{"compound": "NaN3(10-10) slab", "space_group": "R-3m, no. 166", "system": "t_film = 8.4 Å", "method": "HSE12s", "CBM depth below vacuum [eV]": 2.1}
{"compound": "Nb3B2", "space_group": "P4/mbm, no. 127", "system": "Mn at the Nb position (12-fold site), 8.33% Mn substitution", "method": "SOGGA", "D(E) averaged from about 0.4 eV below to about 0.4 eV above E_F [states/eV per atom]": 0.355}
{"compound": "hexagonal CsVCl3", "space_group": "P63/mmc", "method": "r²SCAN+rVV10", "remark": "not the ground state; doubtful: it includes the strain energy of another functional's geometry", "heat of formation [eV atom⁻¹]": -2.1}
{"compound": "NaAlPH", "space_group": "P6_3mc, no. 186", "system": "neutral interstitial Cu, simulation box of 72 atoms", "method": "DFT-PBEsol", "computed largest spacing between adjacent energy levels near the Fermi level [eV]": 2.037, "computed occupied-unoccupied gap [eV]": 0.000}
{"compound": "Ni2CuTe2S4", "space_group": "Cm, no. 8", "method": "HISS+SOC", "D(E) averaged from about 0.4 eV below to about 0.4 eV above E_F [states/eV per atom]": 0.386}
{"compound": "CoCu3In6(11-20) slab", "space_group": "P3m1, no. 156", "system": "t_film = 4.5 Å", "method": "hybrid DFT (HSE06)", "remark": "doubtful", "vacuum work function [eV]": 4.2}
{"compound": "YCuPb(10-10) slab", "space_group": "P6_3mc, no. 186", "system": "t_film = 7.9 Å", "method": "DFT (r2SCAN)", "mean nearest-neighbour distance [Å]": 2.777, "film thickness t from the outermost nuclear positions [Å]": 6.955, "minimum interatomic distance [Å]": 2.679}
{"compound": "Ni12CrGe5", "space_group": "P-62m, no. 189", "system": "widely separated impurity pair", "method": "MS-PBEl", "D(E) averaged from about 0.4 eV below to about 0.4 eV above E_F [states/eV per atom]": 0.651, "spin polarization P close to the Fermi level [%]": 9.88, "total spin moment m_s of the cell [μB]": 7.854, "maximum atom-resolved spin moment [μB]": 3.049}
{"compound": "La4BiAs2Te", "space_group": "P2/m, no. 10", "system": "neutral As vacancy (site 1 of 2), simulation box of 32 atoms", "method": "DFT (r2SCAN)", "average outward displacement of the defect's nearest neighbors [Å]": 0.080, "maximum host-atom displacement [Å]": 0.085}
{"compound": "KCuS", "space_group": "P6_3/mmc, no. 194", "system": "Ba at the K position, sublattice concentration 1/8", "method": "DFT (LDA)", "remark": "doubtful: it includes the strain energy of another functional's geometry", "substitutional energy [eV]": -0.2}
{"compound": "HfIrAl2", "space_group": "Cmcm, no. 63", "method": "PET-OMat-S (machine-learned potential)", "bulk elastic modulus [GPa]": 145}
{"compound": "Tl2TeCl2Br4", "space_group": "C2/m", "method": "hybrid DFT (HSE06)", "volume [Å³ per atom]": 34}